Calculated properties

formula; symmetry; method; result
SrVCoAs2; I-4m2; DFT-r2SCAN; "mean Bader charge (Sr) 1.46 e; mean Bader charge (V) 1.10 e; mean Bader charge (Co) 0.09 e; mean Bader charge (As) -1.32 e"
BiIrCl6; C2; r2SCAN+rVV10; "mean Bader charge (Bi) 1.74 e; mean Bader charge (Ir) 1.04 e; mean Bader charge (Cl) -0.46 e"
monoclinic PtFeBr6; C2/c, no. 15; r2SCAN+U+rVV10; "mean Bader charge (Fe) 1.23 e; mean Bader charge (Pt) 0.66 e; mean Bader charge (Br) -0.32 e"
Tl2OsBr4Cl2; C2/m; r2SCAN+rVV10; "mean Bader charge (Tl) 0.74 e; mean Bader charge (Os) 1.27 e; mean Bader charge (Br) -0.44 e; mean Bader charge (Cl) -0.49 e"
tetragonal UNa2F8; I4/mmm, no. 139; DFT-r2SCAN; "mean Bader charge (Na) 0.92 e; mean Bader charge (U) 3.34 e; mean Bader charge (F) -0.65 e"
monoclinic Ga2La8Sb; C2/m, no. 12; DFT-r2SCAN; "mean Bader charge (La) 0.62 e; mean Bader charge (Ga) -1.62 e; mean Bader charge (Sb) -1.70 e"
monoclinic UBa3Li2O6; C2/m, no. 12; r2SCAN+U; "mean Bader charge (Li) 0.87 e; mean Bader charge (Ba) 1.35 e; mean Bader charge (U) 2.69 e; mean Bader charge (O) -1.41 e"
monoclinic RhTi4Hf; C2/m, no. 12; DFT-r2SCAN; "mean Bader charge (Hf) 0.56 e; mean Bader charge (Ti) 0.51 e; mean Bader charge (Rh) -2.60 e"
rhombohedral V3ZnCs2F12; R-3m, no. 166; r2SCAN+U; "mean Bader charge (Cs) 0.95 e; mean Bader charge (Zn) 1.54 e; mean Bader charge (V) 1.98 e; mean Bader charge (F) -0.78 e"
monoclinic Bi2ErTl3Se6; C2/m, no. 12; r2SCAN+rVV10; "mean Bader charge (Tl) 0.56 e; mean Bader charge (Er) 1.88 e; mean Bader charge (Bi) 1.16 e; mean Bader charge (Se) -0.98 e"
rhombohedral UFrCl6; R-3m, no. 166; r2SCAN+U; "mean Bader charge (Fr) 0.92 e; mean Bader charge (U) 2.54 e; mean Bader charge (Cl) -0.58 e"
monoclinic RhSeF; C2/m, no. 12; r2SCAN+rVV10; "mean Bader charge (Rh) 0.65 e; mean Bader charge (Se) 0.06 e; mean Bader charge (F) -0.71 e"
monoclinic C21H17NO; Pc, no. 7; r2SCAN+rVV10; "mean Bader charge (C) 0.07 e; mean Bader charge (H) 0.06 e; mean Bader charge (O) -1.23 e; mean Bader charge (N) -1.24 e"
Zr2NbB6; P6/mmm; DFT-r2SCAN; "mean Bader charge (Zr) 1.65 e; mean Bader charge (Nb) 1.37 e; mean Bader charge (B) -0.78 e"
rhombohedral GaZn2IrSc4; R-3m, no. 166; DFT-r2SCAN; "mean Bader charge (Sc) 1.50 e; mean Bader charge (Ir) -2.56 e; mean Bader charge (Zn) -0.94 e; mean Bader charge (Ga) -1.57 e"
cubic PdTi3O; Pm-3m, no. 221; DFT-r2SCAN; "mean Bader charge (Ti) 1.28 e; mean Bader charge (Pd) -2.25 e; mean Bader charge (O) -1.57 e"
orthorhombic PtLa3; Pnma, no. 62; DFT-r2SCAN; "mean Bader charge (La) 0.71 e; mean Bader charge (Pt) -2.14 e"
orthorhombic Mn6ScGe6; Immm, no. 71; DFT-r2SCAN; "mean Bader charge (Sc) 1.54 e; mean Bader charge (Mn) 0.25 e; mean Bader charge (Ge) -0.51 e"
monoclinic SnCoBi2O6; P21/c, no. 14; r2SCAN+U; "mean Bader charge (Bi) 1.95 e; mean Bader charge (Co) 1.42 e; mean Bader charge (Sn) 2.52 e; mean Bader charge (O) -1.30 e"
orthorhombic Au3PtSc4; Pmmm, no. 47; DFT-r2SCAN; "mean Bader charge (Sc) 1.67 e; mean Bader charge (Pt) -1.87 e; mean Bader charge (Au) -1.60 e"
Sr4N2BrCl; R-3m; DFT-r2SCAN; "mean Bader charge (Sr) 1.44 e; mean Bader charge (N) -2.02 e; mean Bader charge (Br) -0.85 e; mean Bader charge (Cl) -0.87 e"
Na2MnGeBr6; R3; r2SCAN+U+rVV10; "mean Bader charge (Na) 0.87 e; mean Bader charge (Mn) 1.36 e; mean Bader charge (Ge) 1.03 e; mean Bader charge (Br) -0.69 e"
MnGa4Al; I4/mcm; DFT-r2SCAN; "mean Bader charge (Mn) -0.50 e; mean Bader charge (Ga) -0.18 e; mean Bader charge (Al) 1.21 e"
orthorhombic Co3La; Pmmn, no. 59; DFT-r2SCAN; "mean Bader charge (La) 1.38 e; mean Bader charge (Co) -0.46 e"
orthorhombic Zn5Pt3La2; Ibam, no. 72; DFT-r2SCAN; "mean Bader charge (La) 1.61 e; mean Bader charge (Pt) -1.27 e; mean Bader charge (Zn) 0.11 e"
orthorhombic GaCu2NdSr2O7; Ima2, no. 46; r2SCAN+U; "mean Bader charge (Sr) 1.61 e; mean Bader charge (Nd) 2.19 e; mean Bader charge (Cu) 1.10 e; mean Bader charge (Ga) 1.85 e; mean Bader charge (O) -1.35 e"
Y2MnFeSi2; P-4m2; DFT-r2SCAN; "mean Bader charge (Y) 1.53 e; mean Bader charge (Mn) 0.28 e; mean Bader charge (Fe) -0.10 e; mean Bader charge (Si) -1.62 e"
orthorhombic InNi4Sb; Cmcm, no. 63; DFT-r2SCAN; "mean Bader charge (Ni) -0.20 e; mean Bader charge (In) 0.45 e; mean Bader charge (Sb) 0.33 e"
triclinic GaC3H7S2; P-1, no. 2; r2SCAN+rVV10; "mean Bader charge (Ga) 1.26 e; mean Bader charge (C) -0.21 e; mean Bader charge (H) 0.05 e; mean Bader charge (S) -0.51 e"
rhombohedral Tl3NaRb4I8; R-3m, no. 166; r2SCAN+rVV10; "mean Bader charge (Rb) 0.82 e; mean Bader charge (Na) 0.88 e; mean Bader charge (Tl) 0.59 e; mean Bader charge (I) -0.74 e"
monoclinic PbTlCs2Br6; P21/c, no. 14; r2SCAN+rVV10; "mean Bader charge (Cs) 0.87 e; mean Bader charge (Tl) 0.86 e; mean Bader charge (Pb) 1.19 e; mean Bader charge (Br) -0.63 e"
Mg2(AsO4)F; Cc; DFT-r2SCAN; "mean Bader charge (Mg) 1.78 e; mean Bader charge (As) 2.88 e; mean Bader charge (O) -1.38 e; mean Bader charge (F) -0.91 e"